Computed values

| Formula | Space group | Case | Method | Remark | Zirconium-91 principal hyperfine coupling (smallest in magnitude) [MHz] | Zirconium-91 principal hyperfine coupling (intermediate in magnitude) [MHz] | A(⁹¹Zr) principal value (largest in magnitude) [MHz] |
|---|---|---|---|---|---|---|---|
| monoclinic ZrHfO4 | Pc, #7 | oxygen divacancy (V_O–V_O), polar orthorhombic phase, Hf and Zr in alternate (001) planes, charge +1, spin 1/2, on the O site with 1 Hf and 2 Zr at a mean 2.11 Å and the O site with 2 Hf and 2 Zr at a mean 2.19 Å, about C1 symmetry, nucleus: Zr with 6 O at 2.10 to 2.21 Å, with the most spin | HSE06 | the isotropic part is numerically unsure by about 3 MHz; the isotropic part lacks core polarization | -95.0 | -98.0 | -140 |
| baddeleyite (ZrO2) | - | oxygen divacancy (V_O–V_O), charge +1, spin 1/2, on the O site with 4 Zr at a mean 2.21 Å and the O site with 3 Zr at a mean 2.09 Å, about C1 symmetry, nucleus: Zr with 6 O at 2.03 to 2.26 Å, with the most spin | HSE06 | hardly checked against measurements for such a metal; much of the isotropic part may be the PAW potential's error; the isotropic part is numerically unsure by about 3 MHz; the orbital term is left out, and may be large; the isotropic part lacks core polarization | -53.0 | -60.5 | -95.4 |